Computed values

CH3NCH adspecies on the Si termination of C54 TiSi2(111) was studied in rev-vdW-DF2, where its net adsorbate charge (Bader partitioning of the electron density) equals -1.58 e, its work-function difference between the surface with and without the adsorbate, one adsorbate per 1.36 nm² equals -0.38 eV and its largest harmonic frequency of the adsorbed species equals 3025 cm⁻¹. an oxygen vacancy near the a-Al2O3/β-Ga2O3(-201) interface (a-Al2O3 side, 1.0 Å from interface 2, site with 3 Al nearest neighbors) was studied in HSE06 (remark: one site in one model), where its total spin magnetisation in charge state +2 equals 0.00 μB and its shortest Al···Al separation across the vacancy, charge state +2 equals 3.38 angstrom. Within detailed balance with unit sticking on rev-vdW-DF2, Al(C2H5)3 on Al/Rh-terminated RhAl(110) (remark: this method missed its lab check on binding energies) is found to have a base-10 logarithm of the desorption rate constant in s⁻¹ at 200 °C of 1.0, a base-10 logarithm of the desorption rate constant in s⁻¹ at 300 °C of 4.1 and a base-10 logarithm of the desorption rate constant in s⁻¹ at 400 °C of 6.3. An O atom (bonded to 1 In and 2 Zn; 3.43 Å from the defect) at an O vacancy (charge +2; the missing O was bonded to 2 Ga and 1 Zn; nearest metals Ga at 2.1 Å, Zn at 2.4 Å, Zn at 3.1 Å, Ga at 3.2 Å and Zn at 3.5 Å) in amorphous indium gallium zinc oxide with an atomic ratio of In:Ga:Zn = 1:1:2 was studied in HSE06 on r2SCAN geometries (remark: such values missed their lab check; a learned potential made the glass), where its nuclear quadrupole coupling constant C_Q of ¹⁷O equals 4.37 MHz. Within r2SCAN on r2SCAN+rVV10 geometries, a surface Ta atom (bonded to 5 N, and to C of the adsorbate; 0.6 Å below the adsorbate-free surface's top heavy atom; one of 2 alike) beside intact adsorbed acetylacetone (enol) on clean (100) facet of the cubic polymorph of TaN (distorted structure) (surface coverage 0.65 nm⁻²) (remark: the thin slab distorts; the surface is metastable, as it has a lower form; at best metastable, as a reacted form is lower) is found to have an atoms-in-molecules (AIM) charge on Ta in the ground state of 1.94 e, a Bader charge on core-ionised Ta, counting the hole's positive charge of 1.42 e and a spread of initial-state Ta 4f7/2 binding-energy shifts over like sites (maximum minus minimum) of 0.15 eV. A vacancy on the Si sublattice (VSi) in cobalt disilicide (Fm-3m, cubic) was studied in r2SCAN + dilute-defect thermodynamics (remark: this method missed its lab check on diffusion in compounds), where its apparent activation energy of defect formation at 300 °C in the perfectly stoichiometric compound equals 2.41 eV, its Arrhenius formation energy at 300 °C in Co-rich material (0.2 at.% excess Co) equals 2.09 eV and its Arrhenius formation energy at 300 °C in Si-rich material (0.2 at.% excess Si) equals 2.60 eV. a pair of neutral Sc and In atoms in vacuum (lowest electronic state found, relative to the separated-atom limit) was studied in scalar-relativistic PBE0 (remark: not checked against measurements), where its pair interaction energy at an interatomic distance of 0.7 Å equals 582.9 eV, its pair interaction energy at an interatomic distance of 0.8 Å equals 353.2 eV, its pair interaction energy at an interatomic distance of 0.9 Å equals 225.3 eV, its pair interaction energy at an interatomic distance of 1 Å equals 149.2 eV, its pair interaction energy at an interatomic distance of 1.1 Å equals 100.8 eV and its pair interaction energy at an interatomic distance of 1.2 Å equals 68.91 eV. Within r2SCAN+rVV10, an individual copper adatom on a two-monolayer pseudomorphic silver film on Mo(110) (remark: not checked against measurements; a lower route may have been missed; the added element's arrangement is assumed) is found to have an exchange diffusion barrier with a surface atom of 0.744 eV. Within r2SCAN on HSE06 geometries, Au on Si's site next to N on Si's site in diamond cubic Si (Fd-3m) (charge 0, spin 1, about C3v symmetry, nucleus: Si with 4 Si at 2.35 to 2.36 Å, 5.92 Å from the atom with the most spin, mean of 6 alike) (remark: the ground state is unsure) is found to have a Voronoi atomic spin population ρ of 0.035 electrons. Within RPBE, Mn on Al's site in Al3Sc (Pm-3m) is found to have a local magnetic moment of the Mn defect atom, positive when parallel to the cell's total moment of 3.18 μB. An O atom (bonded to 1 Ga and 2 Zn; 3.17 Å from the defect) at an O vacancy holding one H (charge -1; as H on metal; the missing O was bonded to 1 In, 1 Ga and 1 Zn; nearest metals In at 1.6 Å, Ga at 1.7 Å, Zn at 2.5 Å, Zn at 2.7 Å and Ga at 3.7 Å) in amorphous InGaZnO4 (a-InGaZnO4) was studied in HSE06 on r2SCAN geometries (remark: such values missed their lab check; a learned potential made the glass; metals trap two of the electrons, and in HSE06 such forms are almost never as stable as charge +1), where its nuclear quadrupole coupling constant C_Q of ¹⁷O equals 4.39 MHz. perovskite (SrTiO3)_4 containing 3 substitutional Ba at Sr positions (lowest arrangement found, (001) film at -2% biaxial strain, space group P4mm) was studied in r2SCAN+rVV10 (remark: not checked against measurements; for one orientation of the dopants), where its maximum O displacement from the ideal position equals 0.05 angstrom. The C-Mg pair (CO–MgSi) in low quartz (silicon(IV) oxide) (-1 charge state, S = 1/2, symmetry close to C1) was studied in HSE06, where its total spin-up minus spin-down population of the C atoms equals 0.75 electrons, its total spin-up minus spin-down population of the Mg atoms equals 0.00 electrons, its total spin-up minus spin-down population of the O atoms equals 0.17 electrons and its total spin-up minus spin-down population of the Si atoms equals 0.07 electrons. Within r2SCAN+rVV10, Sn-doped polar orthorhombic HfO2 (Pca2₁) with Sn on 25% of cation sites (fully relaxed, single Hf24Sn8O64 SQS) is found to have a calculated density of 9.743 g/cm^3 and an effective polar optical phonon frequency of 293 cm⁻¹. Within r2SCAN+rVV10, a short-circuited IrAl(110)/Hf0.5Zr0.5O2(001)/IrAl(110) capacitor with a ferroelectric Pca2_1 film (8 cation planes thick, ordered alloy, CsCl-type IrAl strained to fit the film, abrupt single-domain model, polarization counted from cubic fluorite, at the interface that the polarization points away from) (remark: not checked against measurements) is found to have a number of contacts per unit area between film O and electrode Al atoms of 7.6 per nm², a closest O(film)···Al(electrode) contact of 1.75 angstrom, an avg. contact length, film O to electrode Al of 1.80 angstrom, a number of contacts per unit area between film O and electrode Ir atoms of 6.3 per nm², a closest O(film)···Ir(electrode) contact of 2.15 angstrom and an avg. contact length, film O to electrode Ir of 2.18 angstrom. the reaction Rh(acac)2* → Rh(acac)* + acac* on Si-terminated MnP-type RhSi(011) (axes b < a < c) (acac: acetylacetonate) was studied in harmonic transition-state theory on rev-vdW-DF2 (remark: this method missed its lab check on barriers), where its base-10 logarithm of the forward reaction rate constant in s⁻¹ at 200 °C equals 7.6, its base-10 logarithm of the forward reaction rate constant in s⁻¹ at 300 °C equals 8.4, its base-10 logarithm of the forward reaction rate constant in s⁻¹ at 400 °C equals 9.0 and its common logarithm of the rate constant of the back reaction in s⁻¹ per site, at 300 °C and unit coverages equals 3.9.